Computed values

Calculations on an added Ru atom in a-La<sub>2</sub>Hf<sub>2</sub>O<sub>7</sub> (charge +3, mean over cells' lowest sites) with DFT (r2SCAN) (remark: this method missed its lab check; a learned potential made the glass) yield a d<sub>min</sub>(Ru–X), X = any neighbouring atom of 1.92 Å.